1. Tl3Cd2UTe6 (space group C2/m): r2SCAN+rVV10 net spin moment 0.00 Bohr magnetons per atom
2. La2FeIrSi4 (space group Amm2, no. 38): DFT (r2SCAN) net spin moment 0.00 Bohr magnetons per atom
3. Sr3CoSb2O9 (space group C2/m, no. 12): r2SCAN+U net spin moment 0.00 Bohr magnetons per atom
4. FrAuPuSe3 (space group Cmcm, no. 63): r2SCAN+rVV10 net spin moment 0.00 Bohr magnetons per atom
5. EuMnH5 (space group Pnma, no. 62): DFT (r2SCAN) net spin moment 0.72 Bohr magnetons per atom
6. Mn(O2)F4 (space group P-1, no. 2): r2SCAN+rVV10 net spin moment 0.71 Bohr magnetons per atom
7. K3LiMn2Cl9 (space group P-3m1, no. 164): r2SCAN+U net spin moment 0.60 Bohr magnetons per atom
8. Ba2MnNpS5 (space group Cmc2_1, no. 36): r2SCAN+rVV10 net spin moment 0.00 Bohr magnetons per atom
9. ZrTiGa (space group P4/nmm, no. 129): DFT (r2SCAN) net spin moment 0.29 Bohr magnetons per atom
10. Cr3Nb5Se20 (space group P1, no. 1): r2SCAN+rVV10 net spin moment 0.00 Bohr magnetons per atom
11. PbInTiI6 (space group P1, no. 1): r2SCAN+U+rVV10 net spin moment 0.11 Bohr magnetons per atom
12. Rb4CrS4 (space group P42/nmc): r2SCAN+rVV10 net spin moment 0.22 Bohr magnetons per atom